Computed values

| crystal | symmetry | system | functional | remark | result |
|---|---|---|---|---|---|
| CdI2-type PtSe2 | - | two-dimensional crystal, 5 layers | PBE+D3(BJ) | - | work function 4.79 eV |
| FeNi2Br6 | C2/m | sheet, 1 layer | DFT (PBEsol) | - | net moment 0.89 μB/atom |
| KNaLa2Ti4O12 | Imm2 | - | PBE0 | doubtful: it includes the strain energy of another functional's geometry | energy of mixing from KLaTi2O6 and NaLaTi2O6 in the Amm2 structure 1.076 meV/atom |
| CdZn4Se5 | I-4m2 | (100) surface, 8.1 Å film | DFT (PBE) | - | electron affinity 3.72 eV |
| Hf5 N6 Ti1 | P-3m1, no. 164 | substitutional tantalum on the hafnium site (site 2 of 3), 1 in 20 | r2SCAN meta-GGA | - | substitution energy 1.71 eV |
| TlAlPAs | P3m1 | (11-20) surface, 4.1 Å film | PET-OMat-S+D3(BJ) (machine-learned potential) | - | surface energy 0.55 J/m2 |
| Ni3 Sn4(001) slab | C2/m, no. 12 | 10.2 Å film | PET-OMat-S (machine-learned potential) | - | surface energy 0.84 J/m2 |
| BaZrO2 | R3m | (11-20) surface, 7.5 Å film | DFT (PBE) | - | density of states within about 0.2 eV of the Fermi level 0.658 states/eV per atom |
| Li1 P1 S4 Zn1 | I-4, no. 82 | - | DFT (PBE) | - | calculated smallest direct gap 3.040 eV |
| CuPt-ordered Ga2PAs(11-20) slab | - | 9.8 Å film | DFT (PBEsol) | - | ionization energy 5.10 eV |
| Al2 As1 Sb1(11-20) slab | R3m, no. 160 | 12.7 Å film | DFT (PBE) | - | electron affinity 4.20 eV |
| wurtzite CuCl | P63mc | (11-20) surface, 7.7 Å film | DFT (PBE) | - | mean distance to the nearest neighbour 2.277 Å; distance between the film's outermost nuclei 6.022 Å; shortest distance between two atoms 2.245 Å |